DFT results

formula & space group & case & functional & surface energy [J/m²] \\
\hline
Sn4PbS3Te2 & R3m & (11-20) slab, 8.6 Å thick film & PET-OMAD-S (machine-learned potential) & 0.27 \\
Ga3AlP3As & R3m & (11-20) slab, 3.9 Å thick film & DFT (PBEsol) & 0.67 \\